DFT results

Ta2Hf2C3N [Pmmm], neutral Ta antisite on the Hf site (Ta_Hf) (next to 4 C and 2 N), 32 atoms/cell | MS1 | density of states within about 0.4 eV of the Fermi level 0.247 states/eV per atom
Ba2Pt6SnGe [C2/m], neutral Pt interstitial, 30-atom cell | DFT-HSE06 | density of states within about 0.4 eV of the Fermi level 0.296 states/eV per atom